Crystal; Symmetry; Theory; Wire-grid extinction ratio at 365 nm [dB]; Wire-grid transmittance at 365 nm [%]
rhombohedral BiFeO3; R3c; Meep, on r²SCAN with the gap of HSE06; 1.4; 95